DFT results

According to LAK on r2SCAN geometries, a Ga atom (bonded to 4 O; 3.78 Å from the defect) at an O vacancy (charge 0; the missing O was bonded to 1 In, 1 Ga and 2 Zn; nearest metals Ga at 1.5 Å, In at 1.9 Å, Zn at 2.2 Å, Zn at 2.5 Å and In at 3.5 Å) in amorphous InGaZnO4 quenched at 270 K/ps (remark: such values missed their lab check; a learned potential made the glass; the sign means little, as η is near 1) has a nuclear quadrupole coupling constant C_Q of ⁷¹Ga of -15.4 MHz.